Pt-Ga compound Pt3Ga2 (space group R-3) | PBEsol | magnetic moment per atom: 0.00 μB/atom